Calculated properties

## Sr2IrRuFe2Ge4 (C222, #21)
HSEsol results
magnetic moment: 0.6 μB/atom

## MoVSe4 (P-6m2, #187)
LDA results
magnetic moment: 0.1 μB/atom

## MnHfF6 (R-3, #148)
r²SCAN results
magnetic moment: 0.6 μB/atom

## Ta5Co (Cmmm, #65)
HSE results
magnetic moment: 0.1 μB/atom

## CuPbF6 (R-3, #148)
HSE results
magnetic moment: 0.1 μB/atom

## TiCo2Si (Fm-3m)
WC results
magnetic moment: 0.5 μB/atom
experimental value: saturation moment per atom 0.49 μB (L2_1)

## MnIn (P4/mmm, #123)
HSE results
magnetic moment: 2.2 μB/atom

## Cr3CoSn2 (P4mm)
LDA results
magnetic moment: 0.0 μB/atom

## MgCoGa (I4mm, #107)
GGA-PBEsol results
magnetic moment: 0.1 μB/atom

## TaVPt6 (Cmmm)
HSE12s results
magnetic moment: 0.2 μB/atom

## Cs2RuBrCl5 (I4mm, #107)
r²SCAN results
magnetic moment: 0.2 μB/atom

## MoCoAl5 (P4/mmm, #123)
r²SCAN+SOC results
magnetic moment: 0.2 μB/atom

## alpha-Co (P6_3/mmc, #194), +4.5% shear strain between [1-100] and [0001]
PBEsol+SOC results
magnetic moment: 1.6 μB/atom
experimental value: unstrained Co (P63/mmc): saturation moment per atom 1.8 μB (saturation magnetization)

## PuCl3 (P63/m), +3% biaxial strain in the (0001) plane
PBEsol+SOC results
magnetic moment: 1.2 μB/atom

## InFeF6 (P-1, #2)
r²SCANh results
magnetic moment: 0.0 μB/atom

## TiCo4Ga (F-43m), on the lattice of LuCo4Ga
r²SCAN results
remark: doubtful
magnetic moment: 1.1 μB/atom

## KOsF6 (R-3, #148)
HSE results
magnetic moment: 0.4 μB/atom

## InGaAlVAs4 (Pm), +1.6% uniaxial strain along [100]
GGA-PBEsol results
magnetic moment: 0.2 μB/atom

## TlCoCl3 (P63/mmc)
PBEsol+SOC results
magnetic moment: 0.6 μB/atom

## Ba2LaRuO6 (P-1, #2), +0.5% biaxial strain in the (100) plane
TASK results
remark: not the ground state
magnetic moment: 0.3 μB/atom

## Eu2Pd3 (Immm, #71)
BEEF-vdW results
magnetic moment: 2.8 μB/atom

## MoAlOCl4 (C2/m, #12)
r²SCAN+rVV10 results
remark: doubtful
magnetic moment: 0.1 μB/atom

## CrNi5 (Cmmm), on the lattice of WNi5
GGA-PBEsol results
magnetic moment: 0.3 μB/atom

## FeMn4 (I4/m)
optB86b-vdW results
magnetic moment: 0.0 μB/atom

## Co2RuSi2 (I4/mmm), +2% biaxial strain in the (001) plane, other dimensions held
GGA-PBEsol results
magnetic moment: 0.2 μB/atom

## Ca2CoNiIn4 (Amm2, #38), on the lattice of Ca2NiAuIn4
optB88-vdW results
magnetic moment: 0.1 μB/atom

## Rh2Au3 (I4/mmm, #139)
PBEsol+SOC results
magnetic moment: 0.2 μB/atom

## MnGa (Cmcm, #63), +3.6% shear strain between [100] and [010]
GGA-PBEsol results
magnetic moment: 1.2 μB/atom

## MnFe (Cmmm, #65)
r²SCAN results
magnetic moment: 3.3 μB/atom

## Tb2B (R-3m)
HSE results
magnetic moment: 4.7 μB/atom

## MnO2 (Pnnm, #58), at 4.5 GPa
LDA results
magnetic moment: 1.0 μB/atom

## Mn2OSe (Fdd2, #43)
LDA results
magnetic moment: 0.0 μB/atom